{"compound": "Cs2EuTa6Cl18", "space_group": "R-3", "method": "r2SCAN+rVV10", "calculated VBM–CBM gap [eV]": 0.22}
{"compound": "Ni₃Rh₃Se₈", "space_group": "R3̄m", "method": "r2SCAN", "calculated VBM–CBM gap [eV]": 0.00}
{"compound": "Cs₃Ga₂As₃", "space_group": "P2₁/m", "method": "r2SCAN+rVV10", "calculated VBM–CBM gap [eV]": 0.82}
{"compound": "CsNd₂Ag₃Te₅", "space_group": "Cmcm", "method": "HSE06", "remark": "4f levels left out", "calculated VBM–CBM gap [eV]": 1.54}
{"compound": "BiOSe", "space_group": "I4/mmm", "method": "GW (G0W0@r2SCAN)", "calculated VBM–CBM gap [eV]": 1.07}
{"compound": "BiSeI", "space_group": "Pnma", "method": "HSE06", "calculated VBM–CBM gap [eV]": 2.17, "experiment": "optical gap = 1.28 eV (optical absorption)"}
{"compound": "MgNiGeO4", "space_group": "Imma", "method": "GW (G0W0@r2SCAN)", "calculated VBM–CBM gap [eV]": 4.23}
{"compound": "Pd₁₂CuBi₃", "space_group": "P4/mmm", "method": "r2SCAN", "calculated VBM–CBM gap [eV]": 0.00}
{"compound": "BaRhNp2S4", "space_group": "Cmcm", "method": "HSE06", "calculated VBM–CBM gap [eV]": 0.00}
{"compound": "Ba₃Pa₂PuAs₆", "space_group": "C2/m", "method": "HSE06", "calculated VBM–CBM gap [eV]": 0.00}
{"compound": "ScNbSnC", "space_group": "P63mc", "method": "HSE06", "calculated VBM–CBM gap [eV]": 0.00}
{"compound": "Na₃Ce₂ZrSe₆", "space_group": "C2/m", "method": "HSE06", "calculated VBM–CBM gap [eV]": 0.56}
{"compound": "SrPb₂NpO₆", "space_group": "R3", "method": "HSE06", "calculated VBM–CBM gap [eV]": 3.43}
{"compound": "C₁₅H₉N₃O₂", "space_group": "P1̄", "method": "HSE06", "calculated VBM–CBM gap [eV]": 3.33}
{"compound": "Li₂PmYS₄", "space_group": "P2/m", "method": "HSE06", "remark": "4f levels left out", "calculated VBM–CBM gap [eV]": 2.74}
{"compound": "AuCrSe₄", "space_group": "P2/m", "method": "HSE06", "calculated VBM–CBM gap [eV]": 0.61}
{"compound": "Ga₃AlP₄", "space_group": "I4̄2m", "method": "GW (G0W0@r2SCAN)", "calculated VBM–CBM gap [eV]": 2.46}
{"compound": "C16H13NO7Zn", "space_group": "P-1", "method": "HSE06", "calculated VBM–CBM gap [eV]": 3.60}
{"compound": "AgCdBr₄", "space_group": "P2/m", "method": "HSE06", "calculated VBM–CBM gap [eV]": 0.93}
{"compound": "SrMoF₆", "space_group": "R3̄", "method": "GW (G0W0@r2SCAN)", "calculated VBM–CBM gap [eV]": 4.16}
{"compound": "Y3VO6", "space_group": "Cmc21", "method": "HSE06", "calculated VBM–CBM gap [eV]": 3.18}
{"compound": "Ba₈RhCu₂", "space_group": "C2/m", "method": "r2SCAN+rVV10", "calculated VBM–CBM gap [eV]": 0.00}
{"compound": "LiLaTl₂", "space_group": "Fm3̄m", "method": "r2SCAN", "calculated VBM–CBM gap [eV]": 0.00}
{"compound": "Cd₈Te₇Se", "space_group": "F4̄3m", "method": "HSE06", "calculated VBM–CBM gap [eV]": 1.39}
{"compound": "CsRbPtTe2", "space_group": "Imm2", "method": "HSE06", "calculated VBM–CBM gap [eV]": 1.71}
{"compound": "RbCoRu₂O₈", "space_group": "C2/m", "method": "r2SCAN+U", "calculated VBM–CBM gap [eV]": 0.00}
{"compound": "Sc₄O₄S₃", "space_group": "Amm2", "method": "r2SCAN", "calculated VBM–CBM gap [eV]": 1.93}
{"compound": "Au₅GaBi", "space_group": "P4/mmm", "method": "r2SCAN", "calculated VBM–CBM gap [eV]": 0.00}
{"compound": "SnAs4S7", "space_group": "P21/m", "method": "HSE06", "calculated VBM–CBM gap [eV]": 0.49}
{"compound": "ScAsSe", "space_group": "I4/mmm", "method": "HSE06", "calculated VBM–CBM gap [eV]": 0.00}
{"compound": "AgSbF6", "space_group": "Fm-3m", "method": "HSE06", "calculated VBM–CBM gap [eV]": 3.56}
{"compound": "HfFeCoIn", "space_group": "F4̄3m", "method": "HSE06", "calculated VBM–CBM gap [eV]": 0.00}